First-principles data

CdAl2SnN4 (Pc), zirconium dopant on an aluminum site (ZrAl) | a hydrogen-like model (on r²SCAN+rVV10's band mass) (remark: a hydrogen-like estimate) | ionisation energy ΔE_D of the zirconium donor: 0.03 eV | deepest defect transition level, from the nearer of the VBM and CBM: 0.03 eV